Simulation summary

With r2SCAN+U, we obtain for orthorhombic ZnNiTcO4 (space group C2221, No. 20) (remark: the magnetic order is undecided) a largest atomic moment of 1.67 μB, a magnetisation of 0.00 T and a lead of parallel spins over the best other order of -37 meV per magnetic atom.
With r²SCAN, we obtain for SmPt3Ge (space group P4mm) a density of 14.21 g/cm³, an energy above competing phases of -1 meV/atom and a states at Fermi level of 0.45 per eV per atom.